Relaxed structures from a DFT study of Al substituting for Hf at the (110) twin boundary in monoclinic HfO2

They can include metastable forms and reference structures, such as a clean host or a free molecule. Learned potentials proposed many of the starting structures, and made any amorphous part.

A periodic cell (AlHf107O216, charge -1), relaxed in r2SCAN:
324
Lattice="9.7484 7.2311 0 -6.1364 7.2311 0 0 0 32.7046" pbc="T T T"
Hf -3.967 6.654 0.033
Hf 1.327 6.654 0.032
Hf 6.622 6.654 0.032
O 1.107 1.101 0.314
O 0.265 8.332 0.313
O 5.56 8.332 0.312
O -0.163 6.191 1.676
O 5.132 6.189 1.676
O -2.824 6.259 1.689
O 2.47 6.258 1.689
O 7.766 6.258 1.687
O 4.291 13.421 1.677
Hf -0.481 0.727 1.806
Hf -1.323 7.958 1.806
Hf 3.972 7.958 1.806
O 2.238 3.207 1.856
O 1.397 10.437 1.853
O 6.692 10.437 1.853
Hf -1.431 4.527 2.04
Hf 3.862 4.528 2.042
Hf 3.021 11.759 2.039
O -0.386 2.786 2.117
O -1.227 10.018 2.116
O 4.067 10.017 2.115
O 1.139 0.984 3.189
O 0.298 8.216 3.188
O 5.594 8.215 3.185
Hf -4.031 6.456 3.424
Hf 1.263 6.456 3.424
Hf 6.558 6.455 3.423
Hf 1.217 2.993 3.605
O -2.324 7.73 3.638
O 2.974 7.728 3.639
O 8.267 7.727 3.636
Hf 0.374 10.225 3.599
Hf 5.671 10.224 3.599
O -2.627 4.713 3.825
O 0.005 4.736 3.781
O 2.667 4.713 3.829
O 5.298 4.735 3.783
O 1.825 11.943 3.824
O 4.458 11.964 3.782
O 2.484 2.572 5.25
O 1.642 9.802 5.244
O 6.937 9.8 5.241
O -0.168 2.522 5.274
O 4.288 9.748 5.274
O -1.007 9.753 5.276
O -3.97 6.827 5.425
O 1.324 6.832 5.424
O 6.615 6.828 5.423
Hf -1.374 4.287 5.505
Hf 3.919 4.286 5.51
Hf 3.079 11.516 5.504
Hf -2.269 8.078 5.667
Hf 3.026 8.078 5.666
Hf 8.323 8.076 5.663
O -1.327 6.296 5.933
O 3.961 6.294 5.942
O 3.121 13.521 5.931
O 0.351 4.537 6.733
O 5.646 4.537 6.733
O 4.8 11.762 6.73
Hf 1.275 2.747 7.039
Hf 0.431 9.978 7.025
Hf 5.728 9.976 7.024
Hf -4.92 6.536 7.213
Hf 0.376 6.541 7.213
Hf 5.669 6.541 7.214
O -2.307 3.982 7.282
O 3.004 3.973 7.3
O 2.155 11.202 7.292
O 0.004 1.069 7.399
O -0.838 8.309 7.408
O 4.452 8.307 7.415
O 7.099 8.253 7.445
O -3.487 8.254 7.455
O 1.805 8.262 7.453
O -3.659 6.085 8.851
O -1.002 6.058 8.893
O 1.64 6.107 8.864
O 4.284 6.059 8.912
O 6.929 6.094 8.86
O 3.446 13.275 8.892
O 1.3 3.152 9.035
O 0.448 10.389 9.034
O 5.746 10.367 9.034
Hf -2.217 7.814 9.113
Hf 3.068 7.819 9.114
Hf 8.371 7.825 9.107
Hf -2.267 4.371 9.311
Hf 3.009 4.374 9.327
Hf 2.171 11.623 9.308
O -1.331 2.594 9.51
O -2.192 9.814 9.587
O 3.097 9.832 9.579
O 0.311 0.81 10.387
O -0.526 8.071 10.41
O 4.734 8.062 10.434
Hf -4.864 6.277 10.66
Hf 0.41 6.273 10.662
Hf 5.698 6.276 10.667
Hf -0.476 10.082 10.841
Hf 4.801 10.082 10.835
Hf 0.37 2.832 10.87
O -3.134 7.458 10.877
O 2.096 7.564 10.881
O 7.37 7.564 10.858
O -0.857 4.628 11.027
O 4.435 4.594 11.041
O -3.489 4.527 11.07
O 1.785 4.605 11.077
O 0.965 11.805 11.076
O 3.603 11.853 11.051
O 1.808 2.352 12.24
O -1.102 2.445 12.37
O 0.79 9.701 12.529
O 6.014 9.681 12.534
O -1.79 9.689 12.593
O 3.419 9.712 12.583
Hf -2.246 4.125 12.731
Hf 2.981 4.068 12.743
O -4.747 6.56 12.691
O 0.518 6.564 12.699
O 5.802 6.551 12.684
Hf 7.519 7.973 12.844
Hf 2.208 11.432 12.754
Hf -3.093 7.925 12.868
Hf 2.217 7.882 12.873
O -2.063 6.116 13.119
O 3.167 6.106 13.117
O 2.387 13.47 13.097
Hf -0.386 9.843 14.324
Hf 4.871 9.871 14.344
O 1.816 3.831 14.418
O -3.384 4.067 14.442
O 1.032 11.384 14.431
O 4.444 4.257 14.518
Hf -0.514 6.37 14.529
Hf 4.784 6.386 14.506
O 1.002 8.13 14.543
O 6.303 8.129 14.518
O -4.299 8.19 14.534
O 3.657 11.573 14.469
Hf 3.95 13.796 14.511
O -0.738 1.162 14.587
O -0.782 4.163 14.588
O 3.653 8.149 14.576
O -1.639 8.156 14.594
Al 0.379 2.681 14.795
O 2.317 13.432 15.935
O -2.134 6.112 15.979
O 3.124 6.095 15.95
Hf -3.16 7.826 16.201
Hf 2.143 7.823 16.216
Hf 7.408 7.881 16.215
Hf -2.526 4.123 16.297
Hf 2.728 4.105 16.278
O -4.832 6.489 16.336
O 0.47 6.459 16.347
O 5.744 6.475 16.337
Hf 1.912 11.415 16.294
O 1.133 2.58 16.447
O 5.633 9.803 16.363
O 0.326 9.865 16.353
O 2.982 9.712 16.598
O -1.489 2.449 16.744
O -2.33 9.676 16.663
O -3.72 4.53 17.977
O 1.588 4.537 17.994
O -1.086 4.609 18.042
O 4.214 4.6 18.01
O 0.746 11.784 17.979
O 3.364 11.848 17.989
Hf -0.76 10.07 18.124
Hf 4.531 10.073 18.12
Hf 0.072 2.841 18.2
O -3.489 7.578 18.197
O 1.795 7.6 18.196
O 7.089 7.584 18.203
Hf -5.124 6.271 18.376
Hf 0.169 6.266 18.385
Hf 5.458 6.266 18.373
O -0.851 8.02 18.517
O 4.429 8.021 18.496
O -0.006 0.787 18.561
O -2.399 9.816 19.53
O 2.891 9.82 19.508
O -1.566 2.584 19.573
Hf -2.536 4.348 19.732
Hf 2.778 4.345 19.73
Hf 1.926 11.576 19.728
Hf -2.478 7.81 19.927
Hf 2.816 7.813 19.926
Hf 8.106 7.799 19.935
O 1.068 3.09 20
O 0.215 10.32 19.967
O 5.502 10.314 19.969
O -1.276 6.057 20.143
O 4.021 6.058 20.128
O 3.178 13.271 20.137
O -3.934 6.07 20.17
O 1.367 6.078 20.171
O 6.656 6.07 20.174
O -0.266 1.039 21.636
O -3.759 8.221 21.585
O 1.534 8.226 21.58
O 6.825 8.22 21.588
O -1.107 8.275 21.628
O 4.184 8.276 21.62
O -2.603 3.968 21.76
O 2.705 3.961 21.762
Hf -5.199 6.503 21.827
Hf 0.097 6.505 21.827
Hf 5.392 6.506 21.828
O 1.863 11.183 21.751
Hf 0.997 2.719 22.004
Hf 0.152 9.954 21.983
Hf 5.446 9.954 21.986
O 0.055 4.499 22.294
O 5.353 4.501 22.291
O 4.506 11.729 22.292
O -1.627 6.259 23.086
O 3.667 6.26 23.082
O 2.821 13.486 23.082
Hf 2.736 8.046 23.349
Hf -2.555 8.045 23.351
Hf 8.032 8.044 23.353
Hf -1.667 4.253 23.536
Hf 3.632 4.254 23.538
Hf 2.787 11.481 23.535
O -4.279 6.812 23.627
O 1.017 6.814 23.626
O 6.31 6.811 23.629
O -0.453 2.486 23.76
O 2.199 2.531 23.797
O -1.294 9.717 23.756
O 4.001 9.714 23.755
O 1.354 9.764 23.789
O 6.651 9.763 23.791
O -2.938 4.685 25.202
O 2.358 4.686 25.203
O 1.516 11.915 25.202
O -0.291 4.73 25.253
O 5.005 4.73 25.253
O 4.162 11.96 25.25
Hf 0.921 2.965 25.439
O -2.599 7.641 25.372
O 2.696 7.643 25.371
O 7.992 7.641 25.373
Hf 0.08 10.196 25.434
Hf 5.375 10.195 25.434
Hf -4.32 6.404 25.633
Hf 0.975 6.405 25.633
Hf 6.27 6.404 25.634
O 0.883 0.957 25.913
O 0.041 8.188 25.911
O 5.337 8.188 25.912
O -0.765 2.724 26.753
O -1.607 9.955 26.751
O 3.688 9.955 26.751
Hf -1.727 4.499 26.993
Hf 3.568 4.498 26.994
Hf 2.726 11.729 26.992
O 1.887 3.223 27.214
Hf -1.676 7.939 27.161
Hf 3.619 7.939 27.161
Hf 8.915 7.939 27.163
O 1.045 10.453 27.212
O 6.34 10.454 27.212
O -3.124 6.222 27.408
O -0.476 6.176 27.379
O 2.171 6.222 27.408
O 4.818 6.176 27.379
O 7.466 6.221 27.409
O 3.977 13.406 27.379
O -2.93 8.338 28.846
O 2.365 8.338 28.846
O 7.659 8.338 28.846
O 0.539 1.118 28.883
O -0.303 8.35 28.883
O 4.992 8.35 28.883
O -1.842 4.194 29.025
O 3.453 4.194 29.026
O 2.612 11.424 29.024
Hf -4.384 6.628 29.061
Hf 0.911 6.628 29.06
Hf 6.205 6.628 29.061
Hf 1.766 2.876 29.212
Hf 0.924 10.107 29.21
Hf 6.219 10.107 29.21
O 0.769 4.617 29.428
O 6.064 4.617 29.428
O 5.223 11.848 29.428
O -0.647 6.451 30.665
O 4.648 6.451 30.665
Hf -1.776 8.157 30.654
Hf 3.518 8.157 30.653
Hf 8.814 8.157 30.654
O 3.806 13.682 30.665
O -3.337 6.772 30.797
O 1.958 6.772 30.796
O 7.254 6.772 30.797
O 0.327 2.6 30.948
O 2.965 2.657 30.913
Hf -0.823 4.361 30.859
Hf 4.471 4.361 30.86
O -0.515 9.831 30.947
O 4.78 9.831 30.947
O 2.123 9.887 30.911
O 7.418 9.888 30.911
Hf 3.63 11.592 30.859
O 0.792 4.699 32.311
O 6.088 4.699 32.31
O 5.246 11.93 32.31
Hf 1.824 3.006 32.585
Hf 0.982 10.237 32.582
Hf 6.277 10.237 32.582
O -1.811 4.38 32.682
O 3.484 4.379 32.684
O -2.349 8.102 32.701
O 2.946 8.102 32.701
O 8.241 8.103 32.701
O 2.643 11.61 32.681

A periodic cell (AlHf107O216, charge -1), relaxed in r2SCAN:
324
Lattice="9.7484 7.2311 0 -6.1364 7.2311 0 0 0 32.7046" pbc="T T T"
O -1.766 4.412 0.057
O 3.53 4.41 0.058
Hf -3.988 6.718 0.075
Hf 1.303 6.719 0.075
Hf 6.598 6.718 0.072
O -2.392 8.21 0.078
O 2.901 8.213 0.077
O 8.196 8.213 0.075
O 2.689 11.64 0.058
O 1.074 1.165 0.37
O 0.231 8.397 0.374
O 5.526 8.397 0.371
O -2.841 6.324 1.74
O -0.178 6.252 1.742
O 2.453 6.322 1.737
O 5.116 6.253 1.738
O 7.749 6.322 1.733
O 4.277 13.484 1.738
Hf -0.499 0.79 1.871
O 2.221 3.272 1.924
Hf -1.344 8.021 1.882
Hf 3.953 8.021 1.873
O 1.38 10.506 1.926
O 6.676 10.505 1.923
Hf -1.441 4.591 2.115
Hf 3.852 4.591 2.114
Hf 3.012 11.824 2.114
O -0.411 2.843 2.217
O -1.256 10.073 2.22
O 4.041 10.075 2.217
O 5.582 8.279 3.249
O 1.129 1.047 3.251
O 0.288 8.278 3.25
Hf -4.04 6.521 3.487
Hf 1.248 6.517 3.485
Hf 6.544 6.517 3.479
Hf 1.2 3.054 3.668
O -2.332 7.779 3.718
O 2.959 7.78 3.706
O 8.256 7.78 3.703
Hf 0.358 10.286 3.67
Hf 5.652 10.289 3.665
O -2.646 4.78 3.898
O -0.011 4.802 3.857
O 2.648 4.778 3.898
O 5.284 4.802 3.854
O 1.807 12.014 3.898
O 4.443 12.037 3.856
O -0.183 2.584 5.348
O 2.467 2.63 5.317
O 4.268 9.819 5.344
O 1.624 9.866 5.314
O 6.922 9.866 5.313
O -1.025 9.81 5.354
O -3.997 6.902 5.497
O 1.293 6.898 5.494
O 6.595 6.901 5.484
Hf -1.39 4.351 5.574
Hf 3.904 4.35 5.572
Hf 3.058 11.582 5.573
Hf 3 8.142 5.73
Hf 8.3 8.141 5.728
Hf -2.291 8.143 5.76
O -1.356 6.357 6.015
O 3.939 6.357 6.008
O 3.101 13.59 6.013
O 0.326 4.601 6.815
O 5.629 4.604 6.798
O 4.781 11.835 6.811
Hf 1.258 2.81 7.098
Hf 0.402 10.036 7.104
Hf 5.705 10.043 7.088
Hf -4.939 6.611 7.279
Hf 0.34 6.614 7.288
Hf 5.648 6.606 7.275
O -2.326 4.049 7.358
O 2.987 4.027 7.359
O 2.132 11.265 7.359
O -0.02 1.14 7.481
O -3.51 8.313 7.55
O 1.778 8.327 7.519
O 7.08 8.321 7.519
O -0.877 8.373 7.506
O 4.431 8.377 7.471
O 4.267 6.137 8.947
O 1.614 6.17 8.922
O 6.911 6.165 8.933
O -1.042 6.129 8.997
O -3.688 6.182 8.969
O 3.416 13.349 8.965
O 1.278 3.208 9.101
O 5.727 10.436 9.096
O 0.415 10.451 9.106
Hf 3.05 7.884 9.166
Hf 8.345 7.885 9.174
Hf -2.271 7.89 9.281
Hf -2.29 4.438 9.379
Hf 3.005 4.46 9.375
Hf 2.138 11.661 9.374
O -1.366 2.658 9.631
O 3.085 9.882 9.635
O -2.24 9.883 9.696
O 0.276 0.881 10.506
O -0.566 8.132 10.506
O 4.728 8.121 10.494
Hf -4.928 6.314 10.697
Hf 0.404 6.349 10.744
Hf 5.69 6.345 10.731
Hf 0.349 2.922 10.904
O 2.089 7.617 10.934
O 7.369 7.632 10.934
Hf 4.802 10.134 10.905
Hf -0.514 10.147 10.956
O -3.494 4.594 11.126
O -0.857 4.672 11.118
O 1.805 4.653 11.107
O 4.42 4.704 11.06
O -3.24 7.594 11.088
O 3.575 11.883 11.078
O 0.94 11.852 11.152
O -1.055 2.507 12.613
O 1.526 2.654 12.584
O 0.819 9.722 12.567
O 6.046 9.749 12.601
O 3.453 9.756 12.632
O -4.799 6.385 12.745
O -1.742 9.92 12.697
Hf -2.258 4.222 12.814
Hf 3.02 4.192 12.799
O 0.547 6.611 12.759
O 5.826 6.611 12.76
Hf 2.194 11.432 12.801
Al -3.342 7.449 12.879
Hf 2.247 7.945 12.931
Hf 7.525 7.953 12.929
O 2.374 13.439 13.144
O -2.098 6.236 13.198
O 3.243 6.197 13.164
Hf 0.497 2.679 14.379
O -4.152 8.096 14.384
Hf -0.392 9.901 14.376
Hf 4.927 9.901 14.426
O -3.361 4.139 14.529
O 1.944 4.162 14.544
O -0.758 4.341 14.52
O 1.087 11.38 14.509
O -0.749 0.993 14.637
Hf -0.5 6.517 14.604
Hf 4.815 6.463 14.62
O 1.052 8.194 14.587
O 3.68 8.226 14.644
O 6.337 8.182 14.602
O 3.672 11.56 14.58
Hf 3.962 13.682 14.599
O 4.524 4.362 14.708
O -1.519 8.265 14.812
O -2.12 6.173 16.038
O 2.342 13.412 16.034
O 3.2 6.211 16.071
Hf -3.121 7.94 16.199
Hf 2.161 7.91 16.287
Hf 7.478 7.9 16.287
O 1.298 2.526 16.39
Hf -2.476 4.197 16.382
Hf 2.858 4.194 16.363
O 0.504 6.538 16.418
O -4.8 6.573 16.383
O 5.805 6.553 16.43
O 5.709 9.856 16.446
Hf 1.96 11.408 16.378
O 0.428 9.867 16.463
O -1.373 2.511 16.696
O 3.069 9.739 16.709
O -2.247 9.743 16.785
O -3.652 4.588 18.046
O 1.64 4.554 18.025
O -1.015 4.65 18.073
O 4.281 4.669 18.098
O 0.806 11.834 18.06
O 3.438 11.894 18.073
Hf 0.167 2.874 18.172
O -3.397 7.615 18.23
Hf -0.687 10.118 18.204
Hf 4.601 10.122 18.205
O 1.87 7.634 18.274
O 7.171 7.645 18.273
Hf -5.046 6.329 18.429
Hf 0.229 6.317 18.447
Hf 5.529 6.324 18.463
O 0.071 0.843 18.597
O -0.759 8.078 18.63
O 4.518 8.081 18.615
O -1.482 2.638 19.579
O -2.336 9.868 19.608
O 2.957 9.873 19.592
Hf -2.452 4.393 19.796
Hf 2.833 4.393 19.791
Hf 1.998 11.635 19.802
O 1.122 3.138 20.036
Hf -2.417 7.86 19.974
Hf 2.882 7.862 20
Hf 8.185 7.867 20.002
O 5.581 10.375 20.045
O 0.284 10.384 20.053
O -3.864 6.129 20.232
O -1.209 6.097 20.203
O 1.43 6.117 20.236
O 4.087 6.107 20.215
O 6.73 6.133 20.25
O 3.251 13.34 20.202
O -3.694 8.276 21.649
O -0.199 1.101 21.698
O -1.041 8.328 21.701
O 1.6 8.275 21.653
O 4.253 8.334 21.704
O 6.899 8.283 21.656
O -2.516 4.007 21.821
O 2.773 4.013 21.821
O 1.935 11.243 21.828
Hf -5.127 6.563 21.889
Hf 0.162 6.561 21.892
Hf 5.458 6.563 21.9
Hf 1.064 2.779 22.049
Hf 0.218 10.009 22.055
Hf 5.516 10.011 22.057
O 0.126 4.556 22.366
O 5.421 4.559 22.372
O 4.582 11.79 22.367
O -1.563 6.313 23.153
O 3.731 6.317 23.158
O 2.892 13.548 23.152
Hf -2.49 8.103 23.414
Hf 2.803 8.105 23.423
Hf 8.101 8.104 23.423
Hf -1.598 4.31 23.606
Hf 3.694 4.311 23.605
Hf 2.855 11.544 23.607
O -4.213 6.872 23.697
O 1.08 6.872 23.698
O 6.377 6.876 23.701
O -0.387 2.543 23.831
O -1.231 9.775 23.831
O 4.065 9.777 23.833
O 2.262 2.592 23.86
O 1.42 9.823 23.864
O 6.715 9.825 23.864
O -2.871 4.745 25.277
O 2.423 4.745 25.276
O -0.226 4.788 25.326
O 5.069 4.79 25.328
O 1.582 11.978 25.277
O 4.228 12.021 25.328
O -2.533 7.705 25.444
O 2.759 7.706 25.447
O 8.056 7.705 25.448
Hf 0.987 3.026 25.502
Hf 0.144 10.258 25.504
Hf 5.439 10.258 25.505
Hf -4.255 6.469 25.701
Hf 1.037 6.468 25.703
Hf 6.332 6.468 25.705
O 0.945 1.019 25.986
O 0.103 8.25 25.987
O 5.398 8.25 25.987
O -0.692 2.789 26.841
O -1.534 10.02 26.841
O 3.761 10.021 26.842
Hf -1.662 4.56 27.067
Hf 3.632 4.561 27.066
Hf 2.791 11.792 27.067
Hf -1.612 8.001 27.236
Hf 3.683 8.002 27.238
Hf 8.979 8.002 27.238
O 1.958 3.277 27.282
O 1.116 10.509 27.282
O 6.412 10.508 27.283
O -0.415 6.239 27.454
O 4.88 6.239 27.456
O -3.065 6.288 27.481
O 2.23 6.287 27.481
O 7.525 6.287 27.482
O 4.038 13.471 27.455
O -2.864 8.394 28.931
O 2.431 8.394 28.931
O 7.726 8.394 28.931
O 0.603 1.168 28.968
O -0.239 8.398 28.968
O 5.056 8.398 28.969
O -1.801 4.282 29.104
O 3.494 4.281 29.104
Hf -4.314 6.69 29.134
Hf 0.981 6.69 29.135
Hf 6.275 6.69 29.135
O 2.652 11.512 29.104
Hf 1.812 2.947 29.277
Hf 0.97 10.178 29.277
Hf 6.265 10.178 29.277
O 0.805 4.683 29.495
O 6.099 4.683 29.495
O 5.258 11.914 29.494
Hf -1.728 8.22 30.747
Hf 3.567 8.221 30.746
Hf 8.863 8.221 30.745
O -0.551 6.533 30.818
O 4.744 6.533 30.82
O 3.901 13.764 30.816
Hf -0.78 4.428 30.94
Hf 4.515 4.427 30.94
O -3.249 6.797 30.869
O 2.046 6.797 30.869
O 7.342 6.796 30.868
Hf 3.673 11.659 30.94
O -2.287 2.722 30.967
O 0.367 2.67 31.009
O 3.007 2.721 30.968
O -0.475 9.901 31.009
O 4.82 9.902 31.009
O 2.166 9.952 30.967
O 0.838 4.744 32.387
O 6.134 4.743 32.387
O 5.293 11.975 32.386
Hf 1.865 3.045 32.647
Hf 1.025 10.275 32.648
Hf 6.319 10.276 32.646

A periodic cell (AlHf107O216, charge -1), relaxed in r2SCAN:
324
Lattice="9.7484 7.2311 0 -6.1364 7.2311 0 0 0 32.7046" pbc="T T T"
O -1.811 4.369 0.086
O 3.486 4.366 0.088
Hf -4.002 6.661 0.124
Hf 1.292 6.661 0.123
Hf 6.588 6.66 0.122
O -2.394 8.132 0.106
O 2.9 8.131 0.105
O 8.196 8.13 0.105
O 2.643 11.597 0.087
O 1.067 1.108 0.413
O 0.225 8.338 0.413
O 5.519 8.338 0.411
O -0.195 6.194 1.777
O 5.099 6.193 1.777
O -2.857 6.265 1.782
O 2.437 6.263 1.782
O 7.732 6.262 1.781
O 4.259 13.425 1.777
Hf -0.515 0.731 1.909
Hf -1.357 7.962 1.911
Hf 3.938 7.962 1.909
O 2.203 3.215 1.959
O 1.36 10.446 1.959
O 6.657 10.446 1.957
Hf -1.461 4.532 2.146
Hf 2.99 11.763 2.148
O -0.426 2.787 2.24
Hf 3.833 4.532 2.151
O -1.268 10.017 2.241
O 4.027 10.018 2.236
O 1.11 0.989 3.29
O 0.267 8.219 3.291
O 5.563 8.22 3.287
Hf -4.064 6.459 3.525
Hf 1.231 6.459 3.524
Hf 6.525 6.457 3.523
Hf 1.183 2.997 3.707
O -2.353 7.726 3.745
O 2.941 7.726 3.743
O 8.237 7.724 3.74
Hf 0.339 10.228 3.708
Hf 5.635 10.228 3.702
O -2.662 4.721 3.931
O -0.029 4.743 3.89
O 2.631 4.718 3.936
O 5.265 4.741 3.89
O 1.79 11.947 3.933
O 4.423 11.973 3.889
O 6.904 9.806 5.345
O -0.2 2.527 5.381
O 2.449 2.575 5.356
O -1.044 9.756 5.388
O 1.604 9.802 5.357
O 4.251 9.755 5.377
O -4.008 6.833 5.53
O 1.285 6.833 5.529
O 6.58 6.834 5.524
Hf -1.407 4.29 5.606
Hf 3.881 4.29 5.621
Hf 3.042 11.52 5.611
Hf -2.305 8.08 5.773
Hf 2.988 8.081 5.769
Hf 8.287 8.08 5.766
O -1.362 6.299 6.048
O 3.927 6.299 6.042
O 3.083 13.526 6.044
O 0.312 4.54 6.847
O 5.608 4.541 6.845
O 4.764 11.768 6.84
Hf 1.244 2.754 7.143
Hf 0.39 9.983 7.144
Hf 5.692 9.982 7.127
Hf -4.957 6.543 7.322
Hf 0.339 6.54 7.323
Hf 5.63 6.547 7.317
O -2.337 3.985 7.389
O 2.962 3.982 7.409
O 2.113 11.204 7.398
O -0.034 1.079 7.51
O -0.874 8.311 7.522
O 4.415 8.318 7.512
O 7.062 8.26 7.547
O 1.767 8.246 7.565
O -3.524 8.262 7.561
O -3.691 6.103 8.967
O -1.042 6.079 9.01
O 1.592 6.087 9.004
O 4.244 6.079 8.99
O 6.891 6.106 8.972
O 3.403 13.276 8.994
O 1.263 3.161 9.149
O 5.719 10.372 9.138
Hf -2.258 7.827 9.221
Hf 3.038 7.823 9.214
Hf 8.328 7.819 9.208
O 0.409 10.375 9.158
Hf -2.301 4.381 9.408
Hf 2.136 11.613 9.415
Hf 2.978 4.386 9.455
O -1.381 2.597 9.657
O -2.223 9.832 9.675
O 3.075 9.832 9.667
O 0.248 0.809 10.486
O 4.701 8.065 10.544
O -0.612 8.067 10.6
Hf -4.906 6.289 10.776
Hf 0.377 6.294 10.781
Hf 5.673 6.295 10.775
Hf 4.776 10.087 10.94
Hf 0.331 2.828 10.95
O -3.242 7.576 10.966
O 2.063 7.567 10.978
O 7.347 7.587 10.973
Hf -0.56 10.125 10.974
O -0.862 4.622 11.122
O 4.398 4.663 11.114
O 3.576 11.841 11.142
O -3.51 4.561 11.158
O 0.93 11.806 11.172
O 1.824 4.468 11.281
O 1.431 2.187 12.555
O -1.104 2.496 12.636
O 0.659 9.727 12.638
O 5.992 9.706 12.632
Al 3.013 4.307 12.715
O 3.369 9.68 12.65
O -2.026 9.953 12.722
Hf -2.28 4.213 12.832
O -4.756 6.532 12.794
O 0.56 6.536 12.793
O 5.827 6.547 12.809
Hf 2.162 11.383 12.832
Hf 2.244 7.821 12.977
Hf 7.502 7.915 12.972
Hf -3.119 8.02 12.952
O 3.254 6.062 13.177
O -2.081 6.217 13.151
O 2.374 13.399 13.17
O 2.116 3.945 14.313
Hf 0.488 2.65 14.351
Hf 4.891 9.857 14.447
O -0.703 4.348 14.485
Hf -0.441 9.911 14.469
O 3.696 11.541 14.543
O -3.34 4.072 14.56
Hf -0.511 6.452 14.591
O 1 8.142 14.604
O 6.303 8.143 14.64
O -1.659 8.217 14.638
O 1.103 11.317 14.562
Hf 3.954 13.668 14.609
O -0.798 0.965 14.661
Hf 4.79 6.398 14.652
O -4.29 8.108 14.659
O 3.646 8.163 14.661
O 4.622 4.338 14.953
O -2.122 6.12 16.041
O 3.106 6.156 16.055
O 2.319 13.366 16.067
Hf 2.812 4.132 16.274
Hf -3.139 7.807 16.311
Hf 7.444 7.848 16.321
Hf 2.105 7.872 16.31
O 1.16 2.712 16.375
Hf -2.555 4.144 16.446
O -4.815 6.444 16.444
O 0.439 6.516 16.438
Hf 1.919 11.377 16.434
O 5.754 6.54 16.474
O 0.374 9.787 16.488
O 5.629 9.845 16.474
O -1.465 2.474 16.748
O 3.018 9.702 16.725
O -2.315 9.651 16.776
O -3.71 4.538 18.108
O 1.605 4.549 18.052
O -1.078 4.619 18.103
O 4.229 4.608 18.106
O 0.743 11.775 18.085
O 3.373 11.841 18.119
Hf 0.112 2.869 18.192
Hf -0.759 10.066 18.23
Hf 4.542 10.07 18.248
O -3.48 7.575 18.297
O 1.812 7.603 18.3
O 7.115 7.597 18.31
Hf -5.122 6.278 18.484
Hf 0.193 6.266 18.47
Hf 5.47 6.273 18.49
O 0.012 0.811 18.593
O -0.838 8.017 18.636
O 4.457 8.033 18.642
O -1.532 2.603 19.62
O -2.391 9.814 19.629
O 2.897 9.825 19.626
Hf -2.508 4.347 19.847
Hf 2.782 4.349 19.79
Hf 1.933 11.586 19.838
Hf -2.463 7.81 20.029
Hf 2.825 7.812 20.031
Hf 8.133 7.833 20.026
O 1.072 3.094 20.053
O 0.224 10.327 20.076
O 5.525 10.319 20.085
O -1.258 6.049 20.241
O 4.033 6.057 20.233
O 3.193 13.302 20.229
O -3.92 6.078 20.277
O 1.382 6.079 20.269
O 6.674 6.078 20.278
O -0.249 1.054 21.728
O -3.746 8.228 21.685
O 1.545 8.23 21.687
O 6.846 8.233 21.683
O -1.095 8.277 21.73
O 4.198 8.281 21.732
O 2.719 3.965 21.841
O -2.579 3.961 21.865
Hf -5.184 6.514 21.93
Hf 0.112 6.51 21.924
Hf 5.405 6.511 21.927
O 1.875 11.195 21.858
Hf 1.015 2.737 22.069
Hf 0.162 9.958 22.087
Hf 5.458 9.957 22.095
O 0.069 4.506 22.392
O 5.366 4.508 22.398
O 4.521 11.738 22.395
O -1.615 6.264 23.187
O 3.676 6.265 23.183
O 2.835 13.498 23.183
Hf -2.545 8.052 23.452
Hf 2.748 8.052 23.453
Hf 8.046 8.055 23.452
Hf -1.651 4.259 23.643
Hf 3.636 4.259 23.626
Hf 2.799 11.492 23.64
O -4.266 6.818 23.73
O 1.028 6.819 23.729
O 6.321 6.824 23.728
O -0.442 2.493 23.86
O 2.207 2.542 23.886
O -1.285 9.723 23.857
O 4.011 9.724 23.862
O 1.365 9.772 23.893
O 6.661 9.77 23.898
O -2.926 4.692 25.309
O 2.368 4.691 25.303
O 1.527 11.924 25.306
O -0.279 4.736 25.357
O 5.014 4.736 25.355
O 4.173 11.968 25.357
Hf 0.933 2.972 25.531
O 8.001 7.65 25.475
O -2.59 7.652 25.476
O 2.706 7.651 25.476
Hf 0.088 10.205 25.535
Hf 5.385 10.204 25.539
Hf -4.31 6.414 25.737
Hf 0.984 6.413 25.735
Hf 6.278 6.413 25.734
O 0.891 0.964 26.015
O 0.048 8.195 26.015
O 5.344 8.195 26.017
O -0.751 2.733 26.862
O -1.593 9.964 26.863
O 3.702 9.965 26.865
Hf -1.717 4.505 27.099
Hf 3.577 4.505 27.094
Hf 2.735 11.737 27.098
O 1.899 3.225 27.312
Hf -1.666 7.947 27.267
Hf 3.628 7.946 27.267
Hf 8.923 7.947 27.266
O 1.058 10.457 27.314
O 6.354 10.457 27.316
O -3.118 6.231 27.513
O -0.469 6.184 27.484
O 2.177 6.231 27.511
O 4.826 6.183 27.484
O 7.471 6.231 27.511
O 3.985 13.415 27.484
O 0.547 1.119 28.993
O -2.92 8.341 28.956
O -0.295 8.35 28.993
O 2.374 8.341 28.956
O 5 8.35 28.994
O 7.669 8.342 28.955
O -1.844 4.213 29.133
O 3.451 4.213 29.131
O 2.608 11.445 29.132
Hf -4.373 6.634 29.166
Hf 0.922 6.634 29.165
Hf 6.216 6.634 29.165
Hf 1.767 2.887 29.309
Hf 0.924 10.118 29.311
Hf 6.219 10.117 29.312
O 0.764 4.625 29.528
O 6.058 4.625 29.529
O 5.217 11.856 29.529
O -0.623 6.467 30.809
O 4.671 6.466 30.808
Hf -1.776 8.163 30.767
Hf 3.519 8.163 30.767
Hf 8.814 8.164 30.766
O 3.83 13.698 30.808
O -3.317 6.76 30.901
O 1.978 6.759 30.901
O 7.273 6.76 30.9
O 0.324 2.61 31.047
O 2.963 2.664 31.006
Hf -0.824 4.368 30.968
Hf 4.47 4.368 30.968
O -0.517 9.84 31.047
O 4.777 9.841 31.047
O 2.121 9.895 31.007
O 7.416 9.895 31.008
Hf 3.628 11.6 30.968
O 0.794 4.696 32.417
O 6.089 4.696 32.415
O 5.246 11.927 32.416
Hf 1.823 3 32.683
Hf 0.98 10.231 32.684
Hf 6.274 10.231 32.682
